Calculated properties

Within r2SCAN+rVV10, a freestanding (010)-oriented Hf0.5Zr0.5O2 thin film 6 cation layers thick, cut from the ferroelectric orthorhombic Pca2_1 phase (polar c axis, layer-by-layer Hf/Zr ordering, 1 adsorbed HF per face per 27 Å² surface unit cell) (remark: not checked against measurements; sensitive to the arrangement of H; the k-mesh can miss a band edge) is found to have a mean electron affinity χ of the two faces, referenced to the bulk conduction band minimum of 3.73 eV.
a freestanding (010)-oriented ZrO2 thin film 6 cation layers thick, cut from the ferroelectric orthorhombic Pca2_1 phase (c-axis polarization, 1 HF added to each side of the slab, in-plane cell area 27 Å²) was studied in r2SCAN+rVV10 (remark: not checked against measurements; sensitive to the arrangement of H; the k-mesh can miss a band edge), where its mean electron affinity χ of the two faces, referenced to the bulk conduction band minimum equals 3.81 eV.
a freestanding (011)-oriented monoclinic HfO2 (P21/c) thin film with a thickness of 8 cation layers (4 H2O adsorbed on each surface per 37 Å² cell) was studied in one-shot HSE06 on r2SCAN+rVV10 orbitals and geometries (remark: not checked against measurements; some molecules are loosely bound and turn easily; sensitive to the arrangement of H; the k-mesh can miss a band edge), where its mean electron affinity χ of the two faces, referenced to the bulk conduction band minimum equals 0.21 eV.
a free-standing (110) film of 13 cation layers cut from anatase (I41/amd) TiO2 (bare) was studied in HSE06 on r2SCAN+rVV10 geometries (remark: not checked against measurements; the k-mesh can miss a band edge), where its mean electron affinity χ of the two faces, referenced to the bulk conduction band minimum equals 4.37 eV.